DFT results

With r²SCAN+rVV10, we obtain for a ferroelectric o-phase (Pca21) Hf0.5Zr0.5O2 (001) layer between two grounded Mo (110) contacts (8 cation planes thick, ordered alloy, bcc Mo strained to fit the film, abrupt single-domain model, polarization counted from cubic fluorite, with Zr in place of all the outermost cations at its top interface, polarized away from the top interface) (remark: not checked against measurements) a zero-field out-of-plane polarisation of the structure at the film centre, referenced to the cubic fluorite phase of 51.6 μC/cm², a displacement field D in the middle of the film of 50.8 μC/cm², an out-of-plane lattice strain in the center of the film relative to bulk under the same in-plane strain of 0.0 % and a mean out-of-plane polar shift between the cation and anion sublattices in the bulk of 0.29 angstrom.